Simulation summary

crystal & space group & theory & remark & energy of formation [eV per atom] \\
\hline
BaAuSn & P63/mmc & HSE06 hybrid DFT & doubtful: it includes the strain energy of another functional's geometry & -0.70 \\